At the ωB97X-D3(BJ) level, the gas-phase ligand exchange Co(CH2CHCH2)(CO)3 + AlH(CH3)2 → CoH(CO)3 + Al(CH2CHCH2)(CH3)2 shows a Co–C interatomic distance for the bond that reacts in the first reactant of 1.99 angstrom, a Mayer bond order of the reacting Co-C bond in the first reactant of 1.93, a first reactant's Hirshfeld charge on cobalt of -0.02 e, a length of the reacting Al–H bond in the second reactant of 1.59 angstrom, a MBO of the reacting Al–H bond in reactant 2 of 0.94 and a q_Hirshfeld(Al) in reactant 2 of 0.55 e.